{"formula": "At1 Cl2 Li3", "sg": "Imm2, orthorhombic", "xc": "r2SCAN meta-GGA", "calculated electronic band gap [eV]": 3.86}
{"formula": "N2 Ru1 Zr4", "sg": "Cmcm, orthorhombic", "xc": "r2SCAN meta-GGA", "calculated electronic band gap [eV]": 0.00}
{"formula": "Ag2Zn2TeO6", "sg": "C2/m", "xc": "HSE06 hybrid DFT", "calculated electronic band gap [eV]": 2.13}
{"formula": "As1 Au1 La4 Te2", "sg": "P2/m, monoclinic", "xc": "r2SCAN+rVV10", "calculated electronic band gap [eV]": 0.00}
{"formula": "S3 Tb1 Yb1", "sg": "Cmcm, orthorhombic", "xc": "HSE06 hybrid DFT", "remark": "4f levels left out", "calculated electronic band gap [eV]": 1.61}
{"formula": "As2 In1 K3 O8", "sg": "C2/m, monoclinic", "xc": "r2SCAN meta-GGA", "calculated electronic band gap [eV]": 3.50}
{"formula": "FrGdZnS3", "sg": "Cmcm", "xc": "HSE06 hybrid DFT", "calculated electronic band gap [eV]": 3.63}
{"formula": "K6Cd2O5", "sg": "Cm", "xc": "HSE06 hybrid DFT", "calculated electronic band gap [eV]": 2.44}